{"formula": "amorphous Ga-Zn oxide (Ga:Zn = 1:1)", "case": "O atom (bonded to 1 Ga and 3 Zn; 2.60 Å from the defect) at an O vacancy (charge 0; the missing O was bonded to 1 Ga and 3 Zn; nearest metals Zn at 1.4 Å, Zn at 1.8 Å, Zn at 2.1 Å, Ga at 2.2 Å and Ga at 3.5 Å)", "xc": "r²SCAN", "remark": "not checked against measurements; a learned potential made the glass; with the core hole its sign may differ", "initial-state O 1s binding energy relative to the average for oxygen in the defect-free film [eV]": 0.41, "ΔEB(O 1s, initial state) with respect to the same site in the defect-free cell [eV]": 0.19}
{"formula": "clean NiSi(010) slab (Miller indices referred to the Pnma cell with b shortest)", "case": "intact adsorbed Ru(EtCp)2, coverage 0.44 × 10¹⁴ cm⁻²", "xc": "r²SCAN on r²SCAN+rVV10 geometries", "remark": "the thin slab distorts; the surface is metastable, as it has a lower form; partly dissociated, with a bond stretched by over 18%", "surface work function in the presence of the adsorbate [eV]": 4.02}
{"formula": "Br-doped ZnO (P63mc, 1.39% of O sites substituted, 5.9×10²⁰ cm⁻³)", "case": "periodic dopants in the neutral charge state, lattice vectors of the r2SCAN-relaxed undoped host, spin-orbit effects omitted", "xc": "LAK on r²SCAN geometries", "remark": "not checked against measurements", "height of the Fermi level above the conduction band bottom [eV]": 0.830}
{"formula": "adsorbed O atom on CH2CHCH2-precovered Mo(321), CH2CHCH2 precoverage 2.7 × 10¹⁴ cm⁻²", "case": "slab cell with a surface area of 1.11 nm²", "xc": "optB88-vdW//rev-vdW-DF2", "remark": "the same calculation in rev-vdW-DF2 missed its lab check on clean surfaces", "reaction energy of formation from gaseous H2O and gaseous H2 [eV]": -1.84, "E_ads − E_ads(clean surface), positive if weaker [eV]": 0.05}
{"formula": "In-Ga-Zn oxide (amorphous, 1:3:2 metal atomic ratio)", "case": "O atom (bonded to 2 Ga and 1 Zn; 3.43 Å from the defect) at an O vacancy (charge +2; the missing O was bonded to 1 In, 1 Ga and 2 Zn; nearest metals Ga at 1.9 Å, Zn at 2.3 Å, Zn at 2.3 Å, In at 2.8 Å and Zn at 3.4 Å)", "xc": "HSE06 on r²SCAN geometries", "remark": "such values missed their lab check; a learned potential made the glass", "¹⁷O quadrupolar coupling constant C_Q [MHz]": 4.25}
{"formula": "a-Ga-Zn-O (cation ratio Ga:Zn = 1:5)", "case": "Zn atom (bonded to 5 O at 2.01 to 2.24 Å), undefected host, quenched structure no. 3", "xc": "r²SCAN with semicore states", "remark": "such values missed their lab check; a learned potential made the glass", "QCC C_Q for Zn-67 [MHz]": 9.4}
{"formula": "hydroxylated m-HfO2(-111) with 2.3 terminal and 2.3 bridging OH groups per nm²", "case": "band of the C-C stretch of CH3 bonded to C (mixed with the rock of CH3 bonded to C; the lower in wavenumber of 2 such; one mode per cell) at the reacting site after the step OH* + EtSH → SEt* + H2O, 1.3 nm² per periodic cell", "xc": "PBEsol", "remark": "not checked against measurements; the product may have lower forms; rough, from few k-points", "IR intensity per cell summed over both in-plane directions [km/mol]": 9.4}
{"formula": "cubic BAs", "sg": "F-43m", "case": "C on As's site next to Si on B's site, charge 0, C3v symmetry", "xc": "r²SCAN", "⟨d(C–B)⟩ (defect C, 3 neighbors, 64-site cell, 1 k-point) [angstrom]": 1.718, "bond length r(Si–C) at the defect centre (64-site cell, one-point Brillouin-zone sampling) [angstrom]": 1.906, "net spin magnetic moment [μB]": 0}
{"formula": "tetragonal (P42/nmc) ZrO2 co-doped with 6.25 at.% Y and 3.12 at.% W (cation basis)", "case": "zero stress, one Zr29Y2WO64 special quasirandom structure (SQS)", "xc": "LDA", "remark": "not checked against measurements", "shortest cell edge in the pseudocubic setting [angstrom]": 5.051, "intermediate pseudocubic lattice parameter [angstrom]": 5.051, "longest pseudocubic lattice constant [angstrom]": 5.110}
{"formula": "HfZrO4", "sg": "Pc", "case": "magnesium on the hafnium site neighboring hydrogen at an interstitial site, total spin moment of 0 μB in the +1 charge state and 1 μB in the 0 charge state", "xc": "r²SCAN", "remark": "one charge is never the lowest (negative U); from an extrapolated curve; such values missed their lab check", "reorganization energy in charge state +1, from the optimized geometry of charge state 0 [eV]": 2.09, "reorganization energy in charge state 0, from the optimized geometry of charge state +1 [eV]": 3.98}
{"formula": "Si(OH)3–SiH2F in aqueous solution", "case": "prior to attack on the bond marked by the dash", "xc": "ωB97M-V/SMD//B3LYP-D4", "Wiberg bond index of the Si–Si bond to the leaving group": 0.87, "intrinsic atomic orbital partial charge on the central silicon atom [e]": 1.54, "partial charge on the leaving silicon from intrinsic atomic orbital analysis [e]": 0.83, "HOMO eigenvalue [eV]": -10.159, "LUMO energy (may be a diffuse state) [eV]": 0.676}
{"formula": "interstitial-type H defect near the boundary of non-crystalline La2O3 on non-crystalline HfO2", "case": "amorphous HfO2 layer, 2.6 Å away from interface 1, bonded to 1 oxygen when the charge is +1, and to 1 hafnium and 2 lanthanum when it is -1", "xc": "HSE06", "remark": "one site in one model; the H stays a proton, with its electrons on the stack's own atoms; a charge may be bound only by the small cell", "net spin polarization N↑ − N↓ in charge state 0 [μB]": 1, "distance from the H atom to its nearest bonded neighbor, O, in the 0 charge state [angstrom]": 0.971, "Q(H) from IAO analysis, charge state 0 [e]": 0.37, "max. Hirshfeld spin per atom (Hf, q = 0) [μB]": 0.29}
{"formula": "aqueous [Y(C2HO4)(H2O)6]²⁺ ion", "case": "square antiprismatic, singlet, ligand bound by 2 carboxyl O, protonated at carboxyl O; ligand, in any protonation state: oxalate", "xc": "ωB97M-V/SMD//B3LYP-D4 with no outer waters", "partial charge on Y from IAO population analysis [e]": 1.50, "IAO charge of oxalate [e]": -0.59, "average intrinsic atomic orbital (IAO) charge per coordinated water molecule [e]": 0.18, "highest IAO charge on any H atom [e]": 0.445}
{"formula": "AlN", "case": "oxygen on the nitrogen site neighboring titanium on the aluminum site, ground-state structure at each charge state q", "xc": "r²SCAN", "remark": "not checked against measurements", "lowest principal value of the force dipole tensor at defect charge q = 0 (positive when it dilates the crystal) [eV]": 1.9, "middle principal value of the elastic dipole tensor Pij at q = 0 (positive = expands the crystal) [eV]": 8.1, "elastic dipole tensor, max. principal value (q = 0, > 0 for expansion) [eV]": 11.4}
{"formula": "decomposition of surface-bound CH3NCH2 to surface-bound CH2NCH2 and hydrogen adatom on Pt(111)", "xc": "rev-vdW-DF2", "remark": "this method missed its lab check", "ETS − EIS, with the adsorbed reactant as initial state [eV]": 0.73, "TS energy vs. gas-phase reactant [eV]": -0.90}
{"formula": "4H-SiC (P63mc) with Sb on 0.781% of the C sites (3.8×10²⁰ cm⁻³)", "case": "periodic array of neutral dopants, site beside 4 Si (hexagonal), at the undoped r2SCAN lattice, site symmetry 3m, no spin-orbit coupling", "xc": "r²SCAN", "remark": "the same calculation in HSE06 missed its lab check; another form is close in energy, and other methods may prefer it", "optical mass m_opt of the unperturbed host bands filled to the same electron concentration [m_e]": 0.407, "unscreened plasma energy of the undoped host in the rigid-band approximation at the same electron concentration [eV]": 1.13}
{"formula": "O-vacancy defect with H and F added, near the a-HfO2/a-InGaZnO4 heterointerface", "case": "a-HfO2 side of interface 1, d = 0.0 Å", "xc": "HSE06", "remark": "one site in one model; includes a wider rearrangement of the stack; a lower structure may be missing; not checked against measurements", "energy to remove the bound H and F as free atoms at constant charge +2 [eV]": 7.51, "ΔEb (positive if bound) vs. free H and F atoms, EF = Ev of amorphous InGaZnO4 [eV]": 7.51, "E_bind (positive = bound) referenced to single H and F atoms in vacuum, EF = (E_VBM + E_CBM)/2 of a-InGaZnO4 [eV]": 7.51, "Eb(H + F), free-atom reference, positive if bound, EF at EC(amorphous InGaZnO4) [eV]": 7.51}
{"formula": "the gas-phase ligand exchange Sc(Me-amd)3 + BH3 → ScH(Me-amd)2 + BH2N(C(CH3)(NCH3))(CH3)", "case": "Me-amd: N,N'-dimethylacetamidinate", "xc": "ωB97M-V//ωB97X-D3(BJ)", "Eckart tunneling coefficient of the highest-lying transition state at 100 °C": 1, "Eckart tunneling coefficient of the highest-lying transition state at 200 °C": 1, "Eckart tunneling coefficient of the highest-lying transition state at 300 °C": 1, "Eckart tunneling coefficient of the highest-lying transition state at 400 °C": 1}
{"formula": "bond-breaking step that turns adsorbed CH3C(O)CC(CH3)O into adsorbed CH3CCC(CH3)O plus oxygen adatom on Co/Si-terminated CoSi2(110)", "xc": "optB88-vdW//rev-vdW-DF2", "remark": "not checked against measurements; the surface itself rearranges", "ΔE_rxn (species adsorbed separately) [eV]": -1.01}
{"formula": "amorphous In-Zn oxide (In:Zn = 5:1)", "case": "O atom (bonded to 2 In and 3 Zn at 1.97 to 2.61 Å), defect-free, quenched sample 5", "xc": "r²SCAN with semicore states", "remark": "such values missed their lab check; a learned potential made the glass", "¹⁷O quadrupolar coupling constant C_Q [MHz]": 1.27}
{"formula": "monoclinic ZrO2", "sg": "P21/c", "case": "Al on Zr's site next to Ta on Zr's site, charge 0", "xc": "r²SCAN", "remark": "such values missed their lab check", "initial-state O 1s BE shift vs. pristine bulk (one atom, 3.0 Å from defect center) [eV]": -0.30, "initial-state O 1s BE shift vs. pristine bulk (one atom at 3.1 Å from the defect center, lower-valued of 2 distinct environments there) [eV]": -0.21, "initial-state O 1s core-level binding energy shift relative to the pristine crystal for an atom 3.1 Å from the defect center (higher value of 2 inequivalent site types at that distance) [eV]": 0.33, "initial-state O 1s BE shift vs. pristine bulk (one atom, 3.2 Å from defect center) [eV]": 0.12, "initial-state O 1s BE shift vs. pristine bulk (one atom, 3.7 Å from defect center) [eV]": -0.19, "initial-state O 1s BE shift vs. pristine bulk (one atom, 3.8 Å from defect center) [eV]": 0.18}
{"formula": "clean (11-20) surface of the 4H polytype of SiC", "case": "C atom (bonded to 3 H and N; the lower in binding energy of 2 such) of intact adsorbed SiMe3(NMe2), coverage 0.93 × 10¹⁴ cm⁻²", "xc": "r²SCAN on r²SCAN+rVV10 geometries", "remark": "at best metastable, as a reacted form is lower", "Q_Bader of C (ground state) [e]": 0.25, "final-state partial charge on C from Bader analysis, including the charge of the core hole [e]": -0.83, "Bader electron gain ΔN of the adsorbate in response to core ionization (overestimates the transferred charge)": 0.19}
{"formula": "bare ZrN(100)", "case": "ordered monolayer of the carboxylic acid C5H10O2 (R-COOH → RCOO* + ½ H2, R = butyl)", "xc": "optB88-vdW on rev-vdW-DF2 geometries", "remark": "this kind of calculation missed its lab check", "molecular areal density of lowest energy per molecule (candidates 3.18, 3.82 and 4.77) [molecules/nm²]": 3.18}
{"formula": "bare a-Al2O3", "case": "C atom (bonded to 2 H, C and Zn, and to Al of the surface) of intact adsorbed ZnEt2, coverage 0.90 × 10¹⁴ cm⁻²", "xc": "r²SCAN ΔSCF on r²SCAN+rVV10 geometries", "remark": "its lab check passed, but had no case like this; one small patch, and a learned potential made the glass; at best metastable, as a reacted form is lower; a bond of the surface opens", "binding energy Eb of the carbon 1s level with respect to the vacuum level of the surface without adsorbates (calibrated to one measured line) [eV]": 289.74}
{"formula": "interstitial-type O defect near the boundary of non-crystalline Al2O3 on non-crystalline SiO2", "case": "in a-SiO2, 5.6 Å from interface 1, nearest neighbours 1 O + 1 Si (q = +1) and 2 Si (q = -2)", "xc": "r²SCAN", "remark": "one site in one model; not converged with the cell's size; the same calculation in HSE06 missed its lab check", "effective Hubbard correlation energy U of the defect at charge -1 [eV]": -0.62}
{"formula": "gas-phase reaction AlH(CH3)F + HF → AlHF2 + CH4", "xc": "CCSD(T)//ωB97X-D3(BJ)", "ΔH of reaction at 298 K [kJ mol⁻¹]": -185.8}
{"formula": "the reaction TiCp2* + H* → Ti(Cp)* + CpH* on Si-terminated C49-TiSi2(021) (axes a < c < b)", "xc": "harmonic transition-state theory on rev-vdW-DF2", "remark": "this method missed its lab check on barriers; the saddle is only one stage's, and another may be higher; DFT didn't follow the whole path", "lg(k_rev/s⁻¹) at 300 °C, site-normalised, unit coverages": -1.0}
{"formula": "Si2N2O", "sg": "Cmc2_1", "case": "aluminum on the silicon site neighboring fluorine on the oxygen site, charge -1, spin 1/2, about C1 symmetry, nucleus: Si with 1 O at 1.63 Å and 3 N at 1.71 to 1.73 Å, 3.1 Å from the atom with the most spin", "xc": "r²SCAN on HSE06 geometries", "remark": "this charge is never the stable one", "spin density integrated over the atom's Voronoi cell [electrons]": 0.015}
{"formula": "MgO", "sg": "Fm-3m", "case": "S on O's site, neutral", "xc": "PBEsol (partly with r²SCAN force constants) + T-matrix", "remark": "not checked against measurements", "lowest phonon scattering resonance frequency (sharp or broad) from phase-shift analysis [THz]": 6.7}
{"formula": "Zr interface diffusion at the Mo(110) ∥ TiN(111) CSL interface (Ti termination)", "case": "coincidence-site match of 14:13 surface cells, θ = 0.8°, TiN strain 0.2%, -2.7%", "xc": "RPBE", "remark": "the same calculation in r2SCAN missed its lab check; an idealized interface", "activation energy for diffusion along [-111] (including any defect formation energy) [eV]": 3.88, "activation energy for diffusion along [1-12] (including any defect formation energy) [eV]": 3.88, "activation energy in the easiest direction minus the bulk value [eV]": -0.02, "effective boundary activation energy with segregation, Qgb + E_seg, minus the bulk activation energy (lowest-Q direction) [eV]": 0.11}
{"formula": "Si", "case": "germanium at a substitutional site neighboring selenium at a substitutional site, total spin moment of 0 μB in the +2 charge state and 1 μB in the +1 charge state", "xc": "HSE06", "total mass-weighted distortion ΔQ (+2/+1) [amu^½ Å]": 0.47, "maximum ionic displacement between the +2 and +1 charge states [angstrom]": 0.03}
{"formula": "Ti2CN", "sg": "I4_1/amd", "case": "interstitial germanium (Ge_i) diffusion, ordered alloy", "xc": "optB86b-vdW on r²SCAN geometries", "remark": "not checked against measurements", "migration barrier Em (∥ [100]) [eV]": 2.12, "migration barrier within the (001) plane [eV]": 3.00, "migration barrier in all three dimensions [eV]": 3.14, "dissolution energy of Ge at the rate-limiting saddle point (reference: bulk germanium) [eV]": 10.70, "energy of the true interstitial relative to the lowest-energy configuration, in which it occupies a host site [eV]": 1.40, "diffusion barrier between interstitial sites, excluding paths that rest on a host atom's site [eV]": 0.72}